Calculated properties

interstitially H-doped Σ5 (210)[001] symmetric tilt GB in CsCl-type NiAl, 1.36 solute atoms per nm² by r2SCAN + Landauer transport (remark: this method missed its lab check on pure metals' clean boundaries; may not be converged) → solute-induced increase in specific grain boundary resistance 0.019 fΩ m², specific resistance 0.836 fΩ m², average reflection probability R 46.0 %, specific Landauer conductance (per unit area) 0.5500 ×10¹⁵ S/m²
reaction MoCp(CO)2(NO)* → MoCp(CO)2* + NO* on Mo(111) by optB88-vdW//rev-vdW-DF2 (remark: this method puts whole depositions too far uphill) → reaction energy for separately adsorbed reactants and products -0.05 eV
gaseous SeCl(SH), name: chloro(sulfanyl)selenium by ωB97X-D3(BJ) → harmonic frequency ω_1 (of 6 modes, lowest first) 168 cm^-1, harmonic frequency ω_2 (of 6 modes, lowest first) 379 cm^-1, harmonic frequency ω_3 (of 6 modes, lowest first) 415 cm^-1, harmonic frequency ω_4 (of 6 modes, lowest first) 450 cm^-1, harmonic frequency ω_5 (of 6 modes, lowest first) 884 cm^-1, harmonic frequency ω_6 (of 6 modes, lowest first) 2723 cm^-1
non-crystalline In-Zn oxide of metal composition In:Zn = 5:1, O atom (bonded to 3 In; 2.73 Å from the defect) at interstitial H (charge -1; as H on metal; nearest metals Zn at 1.6 Å, In at 1.9 Å, In at 2.9 Å, Zn at 3.1 Å and In at 3.5 Å) by HSE06 on r2SCAN geometries (remark: such values missed their lab check; a learned potential made the glass; usually not the lowest form at this charge) → nuclear quadrupole coupling constant C_Q of ¹⁷O 3.46 MHz